We ran rev-vdW-DF2 on a 5-atom Mo cluster on monolayer MoTe2 (lowest form found, unreacted with the surface) (remark: the same calculation in r2SCAN+rVV10 missed its lab check; rests on an intact structure that is metastable against reacting with the surface) and found that its energy to split into supported clusters of 3 and 2 atoms is 4.12 eV.

When Ta_5 cluster on the clean TaC(100) surface (lowest form found, unreacted with the surface) is calculated with RPBE (remark: the same calculation in r2SCAN+rVV10 missed its lab check; rests on an intact structure that is metastable against reacting with the surface), the energy to split into supported clusters of 3 and 2 atoms is 2.73 eV.

When Au_5 supported on non-terminated Si(100) with a p(2×2) buckled-dimer structure (lowest form found, unreacted with the surface) is calculated with PBEsol (remark: the same calculation in r2SCAN+rVV10 missed its lab check; rests on an intact structure that is metastable against reacting with the surface), the energy to split into supported clusters of 3 and 2 atoms is 0.79 eV.

When a 5-atom Mo cluster on bare β-Mo2N(001) (lowest form found, unreacted with the surface) is calculated with PBEsol (remark: the same calculation in r2SCAN+rVV10 missed its lab check; rests on an intact structure that is metastable against reacting with the surface), the energy to split into supported clusters of 3 and 2 atoms is 1.86 eV.

When Co_5 cluster on the clean RuO₂(110) surface (lowest form found, unreacted with the surface) is calculated with PBEsol (remark: the same calculation in r2SCAN+rVV10 missed its lab check; rests on an intact structure that is metastable against reacting with the surface; the slab's magnetism may be an artefact), the energy to split into supported clusters of 3 and 2 atoms is 1.70 eV.

When Ir_5 cluster on monolayer MoS₂ (lowest form found, unreacted with the surface) is calculated with rev-vdW-DF2 (remark: the same calculation in r2SCAN+rVV10 missed its lab check; rests on an intact structure that is metastable against reacting with the surface; the program warned about an electronic state), the energy to split into supported clusters of 3 and 2 atoms is 3.34 eV.

When Fe_5 cluster on monolayer WSe₂ (lowest form found, unreacted with the surface) is calculated with rev-vdW-DF2 (remark: the same calculation in r2SCAN+rVV10 missed its lab check; rests on an intact structure that is metastable against reacting with the surface), the energy to split into supported clusters of 3 and 2 atoms is 2.80 eV.

We ran r2SCAN+rVV10 on In_5 on low-temperature (α) cristobalite SiO₂(101), 4.9 F·nm⁻² (lowest form found, unreacted with the surface) (remark: this method missed its lab check; rests on an intact structure that is metastable against reacting with the surface) and found that its energy to split into supported clusters of 3 and 2 atoms is 2.23 eV.